| Compound | Symmetry | Case | Method | Remark | Result |
|---|---|---|---|---|---|
| HfPtS2Te2 | #6 | two-dimensional (2D) nanosheet, 1 ML | RPBE | doubtful: it includes the strain energy of another functional's geometry | formation energy from the elements -0.68 eV/atom |
| As3Ga4In2P3 | #8 | - | PET-OMat-S (machine-learned potential) | - | mean atomic volume 24.1 Å³/atom |
| Al5As5InP | #6 | - | WC | doubtful: it includes the strain energy of another functional's geometry | In6PAs5–Al6PAs5 mixing energy (Pm endmembers as reference) 11.58 meV/atom |
| AsSbSrZn2 | #156 | - | DFT (PBE) | - | mean density of states in a window of roughly ±0.2 eV centred on EF 0.034 states/eV per atom |
| AsGa2In2P3 | #160 | - | DFT (PBE) | - | theoretical E_gap (HOMO-LUMO) 0.000 eV |
| CN4Nb5 (001) surface | #87 | film thickness 4.4 Å | DFT (PBE) | - | surface energy 1.12 J/m2 |
| C3GeSi3Sn | #156 | Sb substitutional on Si (next to 3 C), 1 out of 12 | PET-OMAD-S (machine-learned potential) | - | substitution energy E_sub 2.04 eV |
| C4PdPtRb4 | #12 | - | DFT (PBEsol) | - | aggregate shear-wave velocity VS 1.914 km/s; θD from the mean sound velocity 215.8 K |
| Hf3ZrNb4N8 | P-6m2 | neutral N vacancy (next to 3 Hf and 3 Nb), 32-atom cell | r²SCAN+SOC | - | mean density of states in a window of roughly ±0.4 eV centred on EF 0.368 states/eV per atom |
| HfO6SiZr | #3 | - | PBE0 | - | theoretical electronic band gap 7.04 eV |
| ordered Ge0.3Si0.7 | #8 | - | RPBE | doubtful: it includes the strain energy of another functional's geometry | formation energy from the elements 0.03 eV/atom |
| ordered Sc0.5Al0.5N (110) surface | #123 | film thickness 10.7 Å | r2SCAN meta-GGA | - | E_vac − E_CBM 2.02 eV |
| Al4AsGaSb4 (010) surface | #1 | film thickness 4.3 Å | HSE06@PBE | - | theoretical electronic band gap 2.06 eV |
| ordered Ti0.5Zr0.5N (110) surface | #123 | film thickness 4.4 Å | r2SCAN meta-GGA | - | ⟨dNN⟩ 2.115 Å; distance between the top and bottom atomic planes of the slab 2.266 Å; smallest interatomic separation 2.067 Å |
| CuBi | P63/mmc | (10-10) surface, 11.3 Å film | DFT (PBEsol) | - | surface energy 0.59 J/m2 |
| AsGa3In2N4 | #1 | Be substitutional on Ga (site 1 of 3), 1 out of 9 | DFT (PBEsol) | - | unit cell dimension a 4.937 Å; unit-cell parameter b 5.886 Å; c lattice constant 5.933 Å; average bond length at the dopant site (3 nearest neighbors) 1.774 Å; volume change per atom -2.176 % |